Simulation summary

r²SCAN-L run on tetragonal IrRuSnTi [I-4m2], neutral Ru-on-Sn antisite defect, 32-atom cell, chemical potentials of the pure elements (remark: doubtful: it includes the strain energy of another functional's geometry) finished: defect formation energy = 1.1 eV